Calculated properties

orthorhombic Bi₃AlSe₆ [Cmc2₁]
functional: r2SCAN shifted to the HSE06 gap + SOC
static refractive index n(0): 3.96
electronic dielectric constant: 15.7
n at 589 nm: 4.46
double refraction at long wavelengths: 0.201
birefringence at 589 nm: 0.345
optical absorption edge at 1 μm⁻¹ (direct transitions only): 1.26 eV

trigonal CsCaNdBr₆ [P-31c]
functional: r2SCAN+rVV10 shifted to the HSE06 gap
static refractive index n(0): 1.71
electronic dielectric constant: 2.93
n at 589 nm: 1.74
double refraction at long wavelengths: 0.002
birefringence at 589 nm: 0.002
V-number: 31

CaBiAlO4 [Cmcm]
functional: r2SCAN shifted to the HSE06 gap
static refractive index n(0): 2.08
electronic dielectric constant: 4.31
n at 589 nm: 2.16
double refraction at long wavelengths: 0.074
birefringence at 589 nm: 0.069
V-number: 16

monoclinic As₂Te₂O₉ [Cc]
functional: r2SCAN shifted to the HSE06 gap
static refractive index n(0): 1.98
electronic dielectric constant: 3.90
n at 589 nm: 2.03
double refraction at long wavelengths: 0.100
birefringence at 589 nm: 0.115
V-number: 27

C10H12MnN2O6 [C2/c]
functional: r2SCAN+rVV10 shifted to the HSE06 gap
static refractive index n(0): 1.67
electronic dielectric constant: 2.78
n at 589 nm: 1.69
double refraction at long wavelengths: 0.178
birefringence at 589 nm: 0.188
V-number: 56

triclinic Tl₂IF₅ [P-1]
functional: r2SCAN+rVV10 shifted to the HSE06 gap
static refractive index n(0): 1.95
electronic dielectric constant: 3.79
n at 589 nm: 2.02
double refraction at long wavelengths: 0.208
birefringence at 589 nm: 0.240
V-number: 17

K2Ni3Te4 [Fmmm]
functional: r2SCAN+rVV10 shifted to the HSE06 gap
static refractive index n(0): 3.00
electronic dielectric constant: 9.01
n at 589 nm: 3.85
double refraction at long wavelengths: 0.104
birefringence at 589 nm: 0.392
optical absorption edge at 1 μm⁻¹ (direct transitions only): 1.58 eV

cubic La₄CuAl₃O₁₂ [Im-3m]
functional: r2SCAN shifted to the HSE06 gap
static refractive index n(0): 2.17
electronic dielectric constant: 4.69
n at 589 nm: 2.28
optical absorption edge at 1 μm⁻¹ (direct transitions only): 2.77 eV
calculated blueshift of the absorption onset from the bandgap: 0.03 eV
optical absorption edge at 10 μm⁻¹ (direct transitions only): 2.87 eV

monoclinic TlLuP₂S₆ [P2₁]
functional: r2SCAN shifted to the HSE06 gap
static refractive index n(0): 2.45
electronic dielectric constant: 5.98
n at 589 nm: 2.58
double refraction at long wavelengths: 0.077
birefringence at 589 nm: 0.082
V-number: 14

rhombohedral Li₄RaP₂ [R-3m]
functional: r2SCAN shifted to the HSE06 gap
static refractive index n(0): 2.69
electronic dielectric constant: 7.24
n at 589 nm: 3.33
double refraction at long wavelengths: 0.233
birefringence at 589 nm: 0.548
optical absorption edge at 1 μm⁻¹ (direct transitions only): 1.95 eV

monoclinic Cd₂As₃I [C2/c]
functional: r2SCAN+rVV10 shifted to the HSE06 gap
static refractive index n(0): 3.14
electronic dielectric constant: 9.84
n at 589 nm: 3.87
double refraction at long wavelengths: 0.101
birefringence at 589 nm: 0.486
optical absorption edge at 1 μm⁻¹ (direct transitions only): 1.87 eV

triclinic C₁₀H₁₃NO₅ [P-1]
functional: r2SCAN+rVV10 shifted to the HSE06 gap
static refractive index n(0): 1.68
electronic dielectric constant: 2.82
n at 589 nm: 1.71
double refraction at long wavelengths: 0.194
birefringence at 589 nm: 0.214
V-number: 34